Q: What does hybrid DFT (HSE06) give for the Bi–vacancy pair (VSi–BiSi) in silicon (charge -1, spin 1, about C3v symmetry, nucleus: Si with 4 Si at 2.36 Å, 3.91 Å from the atom with the most spin, mean of 3 alike) (remark: the isotropic part lacks core polarization)?
A: The principal ²⁹Si hyperfine value (smallest in size) is -7.04 MHz, the principal ²⁹Si hyperfine value (middle in size) is -7.21 MHz and the principal ²⁹Si hyperfine value (largest in size) is -11.4 MHz.

Q: What does hybrid DFT (HSE06) give for Si on Hf's site next to Sr on Hf's site in HfZrO4 (space group Pc) (polar orthorhombic phase, Hf and Zr in alternate (001) planes, charge -1, spin 1/2, about C1 symmetry, nucleus: Si with 4 O at 1.66 to 1.68 Å, part of the defect, 3.02 Å from the atom with the most spin) (remark: this charge is never the stable one; the isotropic part lacks core polarization)?
A: The principal ²⁹Si hyperfine value (smallest in size) is 13.5 MHz, the principal ²⁹Si hyperfine value (middle in size) is 15.0 MHz and the principal ²⁹Si hyperfine value (largest in size) is 15.5 MHz.

Task: estimate the hybrid DFT (HSE06) result for interstitial Co ($\mathrm{Co_{i}}$) in zinc-blende SiGe (an ordered alloy, charge 0, spin 3/2, about Td symmetry, nucleus: Si with 4 Ge at 2.40 Å, 4.61 Å from the atom with the most spin, mean of 12 alike) (remark: the isotropic part lacks core polarization).
Answer: principal ²⁹Si hyperfine value (smallest in size) -2.44 MHz, principal ²⁹Si hyperfine value (middle in size) -2.85 MHz and principal ²⁹Si hyperfine value (largest in size) -4.16 MHz

Q: What does hybrid DFT (HSE06) give for Ir substituting for Si (IrSi) in beta-silicon nitride (charge -2, spin 1/2, about C1 symmetry, nucleus: Si with 4 N at 1.63 to 1.75 Å, 3.16 Å from the atom with the most spin) (remark: the ground state is unsure; the isotropic part lacks core polarization)?
A: The principal ²⁹Si hyperfine value (smallest in size) is -6.06 MHz, the principal ²⁹Si hyperfine value (middle in size) is -6.70 MHz and the principal ²⁹Si hyperfine value (largest in size) is -9.52 MHz.

Q: What does hybrid DFT (HSE06) give for F on O's site next to a vacancy of Si in ZrSiO4 (space group I41/amd) (charge 0, spin 1/2, about Cs symmetry, nucleus: Si with 4 O at 1.62 to 1.63 Å, 3.38 Å from the atom with the most spin) (remark: the isotropic part lacks core polarization)?
A: The principal ²⁹Si hyperfine value (smallest in size) is 0.52 MHz, the principal ²⁹Si hyperfine value (middle in size) is -0.57 MHz and the principal ²⁹Si hyperfine value (largest in size) is 0.63 MHz.

Q: What does hybrid DFT (HSE06) give for an O–Si defect pair ($\mathrm{O_{i}}$–$\mathrm{Si_{C}}$) in 4H-silicon carbide (space group P6$_3$mc) (4H polytype, charge -1, spin 1/2, on the hexagonal site of C, about Cs symmetry, nucleus: Si with 1 O at 1.82 Å, 3 C at 1.89 to 1.90 Å and 1 Si at 2.24 Å, 2.24 Å from the atom with the most spin) (remark: this charge is never the stable one; the isotropic part lacks core polarization)?
A: The principal ²⁹Si hyperfine value (smallest in size) is -44.9 MHz, the principal ²⁹Si hyperfine value (middle in size) is -47.9 MHz and the principal ²⁹Si hyperfine value (largest in size) is -114 MHz.

Q: What does hybrid DFT (HSE06) give for a N–Hf defect pair (NO–HfSi) in low quartz (silicon dioxide) (charge +2, spin 1/2, about C1 symmetry, nucleus: Si with 4 O at 1.58 to 1.74 Å, 2.74 Å from the atom with the most spin) (remark: the isotropic part lacks core polarization)?
A: The principal ²⁹Si hyperfine value (smallest in size) is 4.05 MHz, the principal ²⁹Si hyperfine value (middle in size) is 7.31 MHz and the principal ²⁹Si hyperfine value (largest in size) is 7.44 MHz.

Task: estimate the hybrid DFT (HSE06) result for N on O's site next to Si on Y's site in cubic Y2O3 (space group Ia-3) (charge +3, spin 1/2, on the Y site with 6 O at a mean 2.28 Å, about C1 symmetry, nucleus: Si with 3 O at 1.64 to 1.66 Å and 1 N at 1.81 Å, part of the defect, 1.81 Å from the atom with the most spin) (remark: the isotropic part lacks core polarization).
Answer: principal ²⁹Si hyperfine value (smallest in size) 26.7 MHz, principal ²⁹Si hyperfine value (middle in size) 26.8 MHz and principal ²⁹Si hyperfine value (largest in size) 28.0 MHz

Task: estimate the hybrid DFT (HSE06) result for an Y–La defect pair (YHf–LaHf) in hafnon (hafnium orthosilicate) (charge 0, spin 1, about C1 symmetry, nucleus: Si with 4 O at 1.60 to 1.62 Å, 6.25 Å from the atom with the most spin) (remark: the defect's images may have set the spin's place; the isotropic part lacks core polarization).
Answer: principal ²⁹Si hyperfine value (smallest in size) 14.9 MHz, principal ²⁹Si hyperfine value (middle in size) 15.3 MHz and principal ²⁹Si hyperfine value (largest in size) 15.4 MHz

Q: What does hybrid DFT (HSE06) give for C on Al's site next to Si on Al's site in α-Al2O3 (space group R-3c) (charge -1, spin 1/2, about C1 symmetry, nucleus: Si with 3 O at 1.61 to 1.63 Å and 1 C at 1.79 Å, part of the defect, 1.79 Å from the atom with the most spin) (remark: the isotropic part lacks core polarization)?
A: The principal ²⁹Si hyperfine value (smallest in size) is 1.72 MHz, the principal ²⁹Si hyperfine value (middle in size) is 9.46 MHz and the principal ²⁹Si hyperfine value (largest in size) is 11.7 MHz.

Q: What does hybrid DFT (HSE06) give for a vacancy–Si defect pair (VGa–SiGa) in gallium(III) phosphide (charge +1, spin 3/2, about Cs symmetry, nucleus: Si with 4 P at 2.26 to 2.29 Å, part of the defect, 5.97 Å from the atom with the most spin) (remark: the ground state is unsure; the isotropic part lacks core polarization)?
A: The principal ²⁹Si hyperfine value (smallest in size) is -0.38 MHz, the principal ²⁹Si hyperfine value (middle in size) is -0.68 MHz and the principal ²⁹Si hyperfine value (largest in size) is -1.90 MHz.

Task: estimate the hybrid DFT (HSE06) result for C on N's site next to C on N's site in Si2N2O (space group Cmc21) (charge 0, spin 1, about C1 symmetry, nucleus: Si with 1 O at 1.63 Å, 2 N at 1.72 to 1.73 Å and 1 C at 1.81 Å, 1.81 Å from the atom with the most spin) (remark: the isotropic part lacks core polarization).
Answer: principal ²⁹Si hyperfine value (smallest in size) 16.0 MHz, principal ²⁹Si hyperfine value (middle in size) 16.9 MHz and principal ²⁹Si hyperfine value (largest in size) 18.3 MHz

Q: What does hybrid DFT (HSE06) give for a Si–N defect pair (SiC–NC) in diamond (carbon) (charge 0, spin 1/2, about Cs symmetry, nucleus: Si with 1 N at 1.65 Å and 3 C at 1.73 to 1.74 Å, part of the defect, 2.7 Å from the atom with the most spin) (remark: the isotropic part lacks core polarization)?
A: The principal ²⁹Si hyperfine value (smallest in size) is -0.11 MHz, the principal ²⁹Si hyperfine value (middle in size) is 1.63 MHz and the principal ²⁹Si hyperfine value (largest in size) is 1.69 MHz.